crystal & case & method & remark & result \\
\hline
SiO2(10-10) face of α-quartz with a vicinal silanol density of 7.6 per nm² & reaction O-H* + SiH3(NiPr2) → O-SiH3* + HNiPr2 (first ligand exchange), cell cross-section 1.31 nm² parallel to the surface & HSE06-D3(BJ)//r²SCAN+rVV10 & r2SCAN+rVV10 missed its lab check on barriers & activation energy from an intermediate 0.11 eV; E_TS relative to separated reactants -0.62 eV; backward barrier from the adsorbed products 0.40 eV; energetic span of the reaction path, desorption included (largest rise from any state to a later one) 0.36 eV \\
otherwise unpassivated Ge(001)-(2×1) & reaction CH3* + H* → CH4(g) (recombinative desorption) at facing atoms of two dimer rows (Ge-CH3 and Ge-H), cell cross-section 2.56 nm² parallel to the surface & rev-vdW-DF2//r²SCAN+rVV10 & r2SCAN+rVV10 missed its lab check on barriers & activation barrier 1.72 eV; backward barrier from the adsorbed products 1.66 eV \\
otherwise passivated Si(001)-(2×1):H surface & reaction GeCl3* + H* → GeCl2* + HCl(g) (elimination from an adsorbed fragment; the group's Cl leaves with the other site's H) at the two atoms of one dimer (Si-GeCl3 and Si-H), calculated in a cell of 2.36 square nanometers & r²SCAN+rVV10 & not checked against measurements; the saddle may be that of another motion & activation energy 2.84 eV \\
(0001) surface of β-Si3N4 covered with NH2 (6.0 nm⁻²) and NH (6.0 nm⁻²) & reaction N-SiH2(NEt2)* + NH3 + NH3 → N-SiH2(NH2)* + HNEt2 + NH3 (co-reactant's ligand exchange; following N-H* + SiH2(NEt2)2 → N-SiH2(NEt2)* + HNEt2; the grafted Si is bonded to one NH of the surface), calculated in a cell of 1.50 square nanometers & HSE06-D3(BJ)//r²SCAN+rVV10 with a ωB97M-V cluster correction & r2SCAN+rVV10 missed its lab check on barriers & energy barrier relative to the adsorbed reactants 1.42 eV; TS energy relative to isolated reactants 0.76 eV; backward activation energy from the adsorbed product complex 1.37 eV \\